In5P2As3 (C2), substitutional N on the P site, 1 in 6
functional: r2SCAN
unit cell dimension a: 13.31 Å
b-axis lattice constant: 5.964 Å
cell length c: 9.415 Å
⟨dNN⟩ (dopant site, 4-fold coordination): 2.233 Å
relative change in volume per atom: -3.270 %

CaMnIn4Se8 (R3m)
functional: r2SCAN
unit cell dimension a: 8.164 Å
cell length c: 19.79 Å